1. InAl2As3 (space group #156): GW (G₀W₀@LDA) theoretical band gap 1.2 eV
2. CoCu (space group #187), +1.6% uniaxial strain along [11-20], other dimensions held: GGA-PBEsol magnetic moment 0.8 μB/atom
3. In2GaAlO6 (space group #146), +3% biaxial strain in the (11-20) plane, other dimensions held: GGA-PBEsol mean distance to the nearest neighbour 1.995 Å, shortest distance from O to its first shell of neighbours 1.924 Å, longest distance from O to its first shell of neighbours 2.363 Å
4. TiAsCl (space group P3m1), -0.5% biaxial strain in the (0001) plane: DFT-LDA lowest optical phonon at the zone centre (negative if imaginary) 154.9 cm⁻¹